First-principles data

With r2SCAN with HSE06 band edges, we obtain for substitutional Co on the Be site in wurtzite beryllium oxide (μ<sub>i</sub> = μ<sub>i</sub>(pure element) for every species) (remark: not checked against measurements) an energy of defect formation with the Fermi level at the gap centre of 4.92 eV and a lowest-formation-energy charge state at midgap of 0.00 e.

Calculations on La on Hf's site in HfZrO4 (P-1) (an ordered alloy, with the pure elements as reservoirs) with HSE06 hybrid DFT (remark: a hybrid suits this metal reservoir poorly; not checked against measurements) yield an energy of defect formation with the Fermi level at the gap centre of 2.32 eV, a lowest-formation-energy charge state at midgap of -1 e, a formation energy at the VBM for charge state +1 of 3.20 eV and a formation energy at the VBM for charge state -1 of 5.04 eV.

With HSE06 hybrid DFT, we obtain for Co on Al's site in ScAl7N8 (Cm) (an ordered alloy, on the 2a site with 4 N neighbours at a mean 1.91 Å, with the pure elements as reservoirs) (remark: a hybrid suits this metal reservoir poorly; not checked against measurements) an energy of defect formation with the Fermi level at the gap centre of 3.14 eV, a lowest-formation-energy charge state at midgap of -1 e, a formation energy at the VBM for charge state +1 of 3.14 eV, a formation energy at the VBM for charge state 0 of 3.75 eV, a formation energy at the VBM for charge state -1 of 5.83 eV and a formation energy at the VBM for charge state -2 of 10.85 eV.

Calculations on substitutional B on the As site in arsenic selenide (As<sub>2</sub>Se<sub>3</sub>) (C2/m, #12) (4i lattice site bonded to 6 Se, mean bond length 2.69 Å, formation energies referenced to the elements in their standard phases) with rev-vdW-DF2 with HSE06 band edges (remark: not checked against measurements) yield an energy of defect formation with the Fermi level at the gap centre of 0.79 eV and a lowest-formation-energy charge state at midgap of 0.00 e.

With r2SCAN with HSE06 band edges, we obtain for a Cu interstitial in gallium arsenide (GaAs) (μ<sub>i</sub> = μ<sub>i</sub>(pure element) for every species) (remark: a lower state may be missing; not checked against measurements) an energy of defect formation with the Fermi level at the gap centre of 1.68 eV and a lowest-formation-energy charge state at midgap of 1 e.

Calculations on a Ni interstitial in 3R-molybdenum disulphide (μ<sub>i</sub> = μ<sub>i</sub>(pure element) for every species) with r2SCAN+rVV10 with HSE06 band edges (remark: a lower state may be missing; not checked against measurements) yield an energy of defect formation with the Fermi level at the gap centre of 0.38 eV and a lowest-formation-energy charge state at midgap of 0.00 e.

With HSE06 hybrid DFT, we obtain for substitutional Br on the N site in aluminum nitride (AlN) (μ<sub>i</sub> = μ<sub>i</sub>(pure element) for every species) (remark: not checked against measurements) an energy of defect formation with the Fermi level at the gap centre of 5.14 eV, a lowest-formation-energy charge state at midgap of 2 e and a formation energy at the VBM for charge state +2 of -0.46 eV.

Calculations on substitutional K on the Ga site in beta-gallium(III) oxide (4i lattice site bonded to 6 O, mean bond length 2.00 Å, formation energies referenced to the elements in their standard phases) with r2SCAN with HSE06 band edges (remark: a lower state may be missing; not converged with the cell's size; not checked against measurements) yield an energy of defect formation with the Fermi level at the gap centre of 6.22 eV and a lowest-formation-energy charge state at midgap of -2 e.